First-principles data

[DFT-r2SCAN] Tb2PtZn (space group No. 225): B0 = 94 GPa
[DFT-r2SCAN] CrFeSb4 (space group No. 10): modulus of rigidity (G) = 48 GPa, Young's modulus E = 114 GPa